Simulation summary

Crystal	Case	Method	Remark	Result
substrate-free HfO2 film 8 cation layers thick, cut parallel to the (112) plane of the tetragonal P42/nmc crystal	indexed on a 3.6 × 3.6 × 5.2 Å cell, with 1 × (O added as a peroxide) on each face per 36 Å² cell	r2SCAN+rVV10	not checked against measurements	percentage change from bulk in the separation of cation layers 7 and 8 (labelled from the surface whose vacuum level is higher) -15.8 %
freestanding (011)-oriented ZrO2 thin film 8 cation layers thick, cut from the ferroelectric orthorhombic Pca2_1 phase	polar axis c, with 1 × (OH⁻ added on the positive face and H⁺ added on the negative face) per 38 Å² cell	r2SCAN+rVV10	not checked against measurements	cation layer 7–8 spacing change vs. bulk (layer 1 at the positive polar face) -9.7 %
a free-standing (210) film of 16 cation layers cut from rock salt (Fm-3m) MgO	2×1 cell, with 2 H2O taken up on each face per 39 Å² cell	r2SCAN+rVV10	not checked against measurements	Δd_7,8/d_bulk (cation layers counted from the surface, average of both surfaces) -0.6 %; Δd_8,9/d_bulk (cation layers counted from the surface, average of both surfaces) 0.5 %
freestanding (110)-oriented cubic fluorite CeO2 (Fm-3m) film 8 cation layers thick	with 2 HF taken up on each face per 42 Å² cell	r2SCAN+rVV10	not checked against measurements; sensitive to the arrangement of H	percentage change from bulk in the separation of cation layers 7 and 8 (labelled from the surface whose vacuum level is higher) -5.8 %
free-standing wurtzite (P6_3mc) ZnO(11-20) slab with 10 cation layers	with 2 H2O taken up on each face per 29 Å² cell	r2SCAN+rVV10	not checked against measurements; sensitive to the arrangement of H	percentage change from bulk in the separation of cation layers 7 and 8 (labelled from the surface whose vacuum level is higher) 0.6 %; percentage change from bulk in the separation of cation layers 8 and 9 (labelled from the surface whose vacuum level is higher) -1.4 %; percentage change from bulk in the separation of cation layers 9 and 10 (labelled from the surface whose vacuum level is higher) 3.9 %
freestanding (011)-oriented Hf0.5Zr0.5O2 thin film 8 cation layers thick, cut from the ferroelectric orthorhombic Pca2_1 phase	polar axis c, Hf and Zr in alternate planes, 1×2 cell, with 1 × (O²⁻ added on the positive face and O²⁻ taken off on the negative face) per 75 Å² cell	r2SCAN+rVV10	not checked against measurements	cation layer 7–8 spacing change vs. bulk (layer 1 at the positive polar face) -9.8 %
8-cation-layer α-Al2O3(0001) slab (corundum, R-3c) in vacuum	indexed on a 4.8 × 4.8 × 13.0 Å cell, with 2 HF taken up on each face per 20 Å² cell	r2SCAN+rVV10	not checked against measurements; sensitive to the arrangement of H	percentage change from bulk in the separation of cation layers 7 and 8 (labelled from the surface whose vacuum level is higher) -5.1 %
unsupported (110) nanosheet of 16 cation layers taken from cubic rock-salt GaN (Fm-3m)	bare	r2SCAN+rVV10	this method missed its lab check	Δd_7,8/d_bulk (cation layers counted from the surface, average of both surfaces) 1.2 %; Δd_8,9/d_bulk (cation layers counted from the surface, average of both surfaces) -1.2 %